DFT results

A vacancy on the oxygen sublattice neighboring substitutional aluminum on the lanthanum site (VO–AlLa) in A-type La2O3 (charge -2, spin 1, on the O site with 4 La at a mean 2.39 Å, about C1 symmetry, nucleus: La with 6 O at 2.38 to 2.85 Å, 3.92 Å from the atom with the most spin) was studied in DD-PBE0 on HSE06 geometries (remark: hardly checked against measurements for such a metal; the ground state is unsure; probably depends on the cell's size; the orbital term is left out, and may be large; the isotropic part lacks core polarization), where its isotropic ¹³⁹La hyperfine coupling a equals 33.9 MHz and its axial ¹³⁹La hyperfine coupling b (A∥ = a + 2b) equals 7.12 MHz.